{"formula": "PbC2O4", "sg": "C2/c", "case": "under biaxial strain of +0.8% in the (010) plane", "xc": "hybrid DFT (HSE06)", "theoretical minimum direct band gap [eV]": 4.312}